HfS2Br2 in C2/m, monoclinic; HSE06+D3; calculated band gap E_g 2.61 eV
V2C in P-3m1; HSEsol; calculated band gap E_g 0.00 eV [experiment: VC0.5 (alloy, orthorhombic, Pbcn): band gap = 0 eV (a metal, no gap)]
Pt2Ni3Pb4 in P3m1, trigonal; HSE; calculated band gap E_g 0.00 eV
Ni2Nb2Si3Ge in P4mm, on the lattice of Ni2Mo2Si3Ge; WC; calculated band gap E_g 0.00 eV
Zn5SnS5Se in Pm, monoclinic; HSE; calculated band gap E_g 1.81 eV
C12H6Te6 in C2/c, monoclinic; vdW-DF3-opt1; calculated band gap E_g 0.82 eV
AsS2 in P63/mmc; LDA; calculated band gap E_g 0.00 eV
Sr2LuFeO6 in Fm-3m, cubic; r²SCAN50; calculated band gap E_g 3.55 eV
beta-NiZn in Pm-3m, cubic; HISS; calculated band gap E_g 0.00 eV
Y2TaP3O in Immm, orthorhombic; HSE; calculated band gap E_g 0.00 eV
Sc3Hf2N4 in R-3m, -0.5% uniaxial strain along [0001]; r²SCAN; calculated band gap E_g 0.00 eV
Au15AgSn4 in P4/mmm; HISS; calculated band gap E_g 0.00 eV
Sc4Si3GeO14 in R-3m, rhombohedral; mBJ; calculated band gap E_g 4.79 eV
Nb2MoWS6Se2 in P1, triclinic, (001)-plane biaxial strain: -1%; HSE06+D3(BJ) (remark: doubtful); calculated band gap E_g 0.30 eV
Rb2KNb3O9 in P3m1, trigonal, at p = 3 GPa; revPBE0; calculated band gap E_g 4.66 eV
MoFeIr2 in P4/mmm, tetragonal, uniaxial strain ε = +1.2% along [001]; r²SCAN+SOC; calculated band gap E_g 0.00 eV
Co5Al6 in Immm, orthorhombic, uniaxial strain ε = +0.8% along [100]; GGA-PBEsol; calculated band gap E_g 0.00 eV
Mn6GaGe in P4/mmm, tetragonal, (100)-plane biaxial strain: -1%; HSE; calculated band gap E_g 0.00 eV
SnBi2PbO6 in R3, rhombohedral; GW (G₀W₀@r²SCAN); calculated band gap E_g 2.99 eV
Pt2Co2GeSi3 in Pm; GGA-PBEsol; calculated band gap E_g 0.00 eV
V2ReS6 in Cm, monoclinic, lattice parameters set to Ta2ReS6 values; HSE06+D3(BJ); calculated band gap E_g 0.00 eV
Y8Te3 in C2/m, monoclinic; r²SCAN; calculated band gap E_g 0.00 eV
MgAl2Se4 in Aem2; HSE; calculated band gap E_g 3.19 eV
NbIr2 in Cmcm, orthorhombic, lattice parameters set to CrIr2 values; MS1; calculated band gap E_g 0.00 eV